Computed values

## Ir(111) surface with a 1/4 ML (2×2) oxygen overlayer in fcc hollow sites, surface Ir atom (bonded to 9 Ir, and to O of the adsorbate; 1.2 Å below the adsorbate-free surface's top heavy atom) beside intact adsorbed AlMe2(OiPr), coverage 0.98 per nm²
PBEsol ΔSCF on r2SCAN+rVV10 geometries results
remark: its lab check passed, but had no case like this; at best metastable, as a reacted form is lower
E$_B$(Ir 4f7/2) (E$_F$ = 0, calibrated to one experimental line): 60.56 eV
E$_B$(Ir 4f7/2) − E$_B$(substrate Ir 4f7/2): -0.25 eV